Computed values

crystal	symmetry	system	method	remark	result
acetylacetone (enol) adsorbed on bare tetragonal SrTiO3(001), SrO-ended	-	coverage 0.83 per nm², reacted: split into C5H7O2 (on Sr) and H (on O), 1 O-H bond opened	ωB97M-V//r2SCAN+rVV10	the real surface's reconstruction is left out; other products may be lower	reactive chemisorption energy, gas-phase reference (negative = exothermic) -2.63 eV
monoclinic zirconia	P2$_{1}$/c	defect pair of a C-on-O substitution and a Mg-on-Zr substitution, S = 1/2 center of charge -1 and roughly C1 symmetry, on the O site coordinated by 3 Zr at 2.09 Å on average	r2SCAN on HSE06 geometries	this charge is never the stable one	total spin population on the C atoms 0.59 electrons; total spin population on the Mg atoms 0.00 electrons; total spin population on the O atoms 0.23 electrons; total spin population on the Zr atoms 0.17 electrons
B substituting for Si at the metastable form of the coincidence interface of Si-terminated NiSi2(111) with O-terminated α-quartz SiO2(0001)	-	0.88 nm² of interface per solute atom, surface cell ratio 7:4, relative rotation 19.1°, residual SiO$_{2}$ strain 2.4% / 2.4%	RPBE	the same calculation in r2SCAN missed its lab check; an idealized interface, with no sites tried inside the SiO2; the partner has distorted; the clean interface may be only metastable; the fracture surfaces are metastable; the conductor would break within itself first; the bare oxygen-rich face may have a lower form	ΔW$_{sep}$ per solute atom (Rice-Wang), solute on the NiSi$_{2}$ fracture surface, negative for embrittlement -0.08 eV
regular Ge-Ge bond near the interface of GeO$_{2}$ on Ge(001) after nitridation of the GeO$_{2}$, with 2 F atoms added	-	at a depth of 1.1 Å in the Ge from interface 2	HSE06 hybrid DFT	one site in one model	total spin moment in charge state +2 0.00 μ_B